Crystal	Symmetry	Functional	Result
Sr₂Sn₂Bi	P4/mbm	r²SCAN+rVV10	electrons per atom (filled shells, Sn 5s) 1.6; band centre from the Fermi level (filled shells, Sn 5s) -7.09 eV; electrons per atom (filled shells, Sn 5p) 3.4; band centre from the Fermi level (filled shells, Sn 5p) -1.89 eV; electrons per atom (filled shells, Bi 6s) 1.9; band centre from the Fermi level (filled shells, Bi 6s) -10.84 eV
CaY₂Ag₃In₃	Amm2	r2SCAN	electrons per atom (filled shells, Y 4d) 2.1; band centre from the Fermi level (filled shells, Y 4d) -2.01 eV; electrons per atom (filled shells, Ag 4d) 9.7; band centre from the Fermi level (filled shells, Ag 4d) -5.30 eV; electrons per atom (filled shells, In 5s) 1.3; band centre from the Fermi level (filled shells, In 5s) -5.65 eV
Mg₄Ru₂GeSi	P6̄m2	r2SCAN	electrons per atom (filled shells, Ru 4d) 7.9; band centre from the Fermi level (filled shells, Ru 4d) -2.10 eV; electrons per atom (filled shells, Ge 4s) 1.5; band centre from the Fermi level (filled shells, Ge 4s) -9.13 eV; electrons per atom (filled shells, Ge 4p) 3.3; band centre from the Fermi level (filled shells, Ge 4p) -3.44 eV
Li₂CdPb	F4̄3m	r2SCAN	electrons per atom (filled shells, Cd 4d) 10; band centre from the Fermi level (filled shells, Cd 4d) -9.85 eV; electrons per atom (filled shells, Pb 6s) 1.7; band centre from the Fermi level (filled shells, Pb 6s) -9.40 eV; electrons per atom (filled shells, Pb 6p) 4.1; band centre from the Fermi level (filled shells, Pb 6p) -2.86 eV